Computed values

We ran r²SCAN on HSE06 geometries on Si-site C next to Si-site C (C_Si–C_Si) in α-quartz O₂Si (charge +1, spin 1/2, about C1 symmetry, nucleus: O with 2 Si at 1.60 to 1.61 Å, 2.6 Å from the atom with the most spin) and found that its ¹⁷O quadrupole coupling constant is -5.04 MHz and its net unpaired spin inside the atomic Voronoi polyhedron is 0.020 electrons.

When Cr on Hf's site in monoclinic HfO2 (space group P21/c) (charge +1, spin 1/2, about C1 symmetry, nucleus: O with 1 Cr at 1.77 Å and 2 Hf at 2.15 to 2.19 Å, 1.77 Å from the atom with the most spin) is calculated with r²SCAN on HSE06 geometries, the ¹⁷O quadrupole coupling constant is -3.49 MHz and the net unpaired spin inside the atomic Voronoi polyhedron is 0.020 electrons.

When a Zn-site vacancy next to Zn-site Cu (V_Zn–Cu_Zn) in zincite (OZn) (charge 0, spin 3/2, about C1 symmetry, nucleus: O with 1 Cu at 1.94 Å and 3 Zn at 1.94 to 2.01 Å, 1.94 Å from the atom with the most spin) is calculated with PBEsol on HSE06 geometries (remark: another electronic state than HSE06's; sensitive to the k-mesh; the sign means little, as η is near 1), the ¹⁷O quadrupole coupling constant is 0.69 MHz.

When a Ge-site vacancy (V_Ge) in rutile GeO₂ (space group P4₂/mnm) (charge -2, spin 1, about Ci symmetry, nucleus: O with 2 Ge at 1.90 Å, with the most spin, mean of 2 alike) is calculated with PBEsol on HSE06 geometries (remark: the sign means little, as η is near 1), the ¹⁷O quadrupole coupling constant is -7.02 MHz.

We ran r²SCAN on HSE06 geometries on a Si-site vacancy next to an O antisite on the N site (V_Si–O_N) in sinoite (N₂OSi₂) (charge 0, spin 1/2, about C1 symmetry, nucleus: O with 2 Si at 1.63 Å, part of the defect, 3.92 Å from the atom with the most spin) and found that its ¹⁷O quadrupole coupling constant is -4.70 MHz and its net unpaired spin inside the atomic Voronoi polyhedron is 0.000 electrons.

We ran DD-PBE0 on HSE06 geometries on interstitial O in monoclinic ZrO2 (space group P21/c) (charge -1, spin 1/2, about C1 symmetry, nucleus: O with 3 Zr at 2.05 to 2.16 Å, 2.52 Å from the atom with the most spin) (remark: this charge is never the stable one; the sign means little, as η is near 1) and found that its ¹⁷O quadrupole coupling constant is 0.86 MHz.

When Ga-site Rh (Rh_Ga) in InGaZnO₄ (indium gallium zinc oxide) (space group P2/m) (Ga and Zn ordered in rows, charge +1, spin 1/2, about Cs symmetry, nucleus: O with 1 Rh at 1.99 Å and 3 In at 2.22 to 2.28 Å, 1.99 Å from the atom with the most spin) is calculated with r²SCAN on HSE06 geometries, the ¹⁷O quadrupole coupling constant is -4.23 MHz and the net unpaired spin inside the atomic Voronoi polyhedron is 0.003 electrons.

We ran r²SCAN on HSE06 geometries on a Ti-site vacancy (V_Ti) in anatase (O₂Ti) (charge -3, spin 1/2, about C2v symmetry, nucleus: O with 3 Ti at 1.94 to 1.99 Å, 2.66 Å from the atom with the most spin, mean of 4 alike) (remark: this charge is never the stable one) and found that its ¹⁷O quadrupole coupling constant is -1.06 MHz and its net unpaired spin inside the atomic Voronoi polyhedron is 0.053 electrons.

We ran r²SCAN on HSE06 geometries on O-site C (C_O) in sapphire (Al₂O₃) (charge -1, spin 1/2, about C2 symmetry, nucleus: O with 4 Al at 1.84 to 1.99 Å, 2.79 Å from the atom with the most spin, mean of 2 alike) and found that its ¹⁷O quadrupole coupling constant is 2.86 MHz and its net unpaired spin inside the atomic Voronoi polyhedron is 0.011 electrons.

We ran r²SCAN on HSE06 geometries on O-site N (N_O) in zircon-type HfO₄Si (charge +2, spin 1/2, about C1 symmetry, nucleus: O with 1 Si at 1.60 Å and 2 Hf at 2.14 to 2.33 Å, 2.48 Å from the atom with the most spin) (remark: a lower, rearranged state exists) and found that its ¹⁷O quadrupole coupling constant is -2.76 MHz and its net unpaired spin inside the atomic Voronoi polyhedron is 0.059 electrons.

We ran r²SCAN on HSE06 geometries on O-site P (P_O) in β-Ga₂O₃ (space group C2/m) (charge +2, spin 1/2, on the O site with 3 Ga at a mean 1.91 Å, about C1 symmetry, nucleus: O with 3 Ga at 1.84 to 1.99 Å, 2.87 Å from the atom with the most spin) (remark: this charge is never the stable one) and found that its ¹⁷O quadrupole coupling constant is 5.29 MHz and its net unpaired spin inside the atomic Voronoi polyhedron is 0.062 electrons.

We ran r²SCAN on HSE06 geometries on Cu on In's site in bixbyite In2O3 (space group Ia-3) (charge +1, spin 3/2, on the In site with 6 O at a mean 2.18 Å, about C1 symmetry, nucleus: O with 1 Cu at 2.02 Å and 2 In at 2.26 to 2.37 Å, 2.02 Å from the atom with the most spin) (remark: the ground state is unsure) and found that its ¹⁷O quadrupole coupling constant is -9.47 MHz and its net unpaired spin inside the atomic Voronoi polyhedron is 0.752 electrons.

When Hf-site Ga (Ga_Hf) in HfZrO₄ (hafnium zirconium oxide) (space group Pc) (polar orthorhombic phase, Hf and Zr in alternate (001) planes, charge -2, spin 1/2, about C1 symmetry, nucleus: O with 2 Zr at 2.11 to 2.17 Å, 1 Hf at 2.18 Å and 1 Ga at 2.28 Å, 2.28 Å from the atom with the most spin) is calculated with r²SCAN on HSE06 geometries (remark: this charge is never the stable one), the ¹⁷O quadrupole coupling constant is 0.78 MHz and the net unpaired spin inside the atomic Voronoi polyhedron is 0.055 electrons.